First-principles data

formula; space group; case; method; remark; total magnetic moment per atom [μB per atom]; experimental value
ScTiCu2; P4/mmm; -1.2% biaxial strain parallel to (001); PBEsol; -; 0.14; -
MnFeTi2O6; R3; at 3 GPa; PBEsol; -; 0.10; -
MnGa2GeO6; P-6m2; -; revTPSS; -; 0.45; -
TlV3O2F6; P2_1/c; -; r²SCAN; -; 0.50; -
VSi3; Pm-3n; -; PBEsol; -; 0.30; -
Ti3Co3SiGe2; P-62m; -; PBEsol; -; 0.00; -
CoMnAs2; Pmn2_1; at 16 GPa; LDA; -; 0.18; -
CrVS4; P-6m2; +2.25% shear strain between [11-20] and [0001]; vdW-DF-C09; -; 0.07; -
CrGaBr6; -; atomically thin sheet; r²SCAN; -; 0.38; -
Co2GeSi; P4/mmm; -; PBEsol; -; 0.20; -
hexagonal close-packed Ni; -; uniaxially strained by +1.6% along [1-100]; r²SCAN; -; 0.68; unstrained Ni (fcc, Fm-3m): saturation moment per atom 0.6 μB
rhombohedral BiFeO3; -; -; r2SCANh; -; 0.00; BiFeO3 (perovskite): saturation moment per atom 0.01 μB (in a saturating field, 5 K, weak ferromagnetism of canted antiferromagnet, epitaxial film, SQUID magnetometry)
C14 TiFe2; -; -; WC; doubtful; 0.82; -
Fe2Pt3Ni3; P4mm; -1.5% biaxial strain parallel to (001); PBEsol; -; 1.14; -
EuCaTi2O6; P4/mmm; -; PBEsol; -; 0.68; -
TiCr3O6; R3; -; LDA+U; doubtful; 0.20; -